| Compound | System | Functional | Remark | Shortest distance from the molecule's Ru to an inhibitor's F [Å] | Height of the precursor's Ru above the undisturbed layer's top heavy atom [Å] | Net Bader charge of the adsorbed molecule [e] |
|---|---|---|---|---|---|---|
| bare Ru(0001) | RuO4 adsorbed on a full inhibitor layer of CF3COOH (bound by CF3COOH → C2O2F3* + ½ H2; 6.3 per nm²), 1.57 nm² cell | r²SCAN+rVV10 | it binds more strongly between the inhibitors | 3.43 | 2.7 | 0.00 |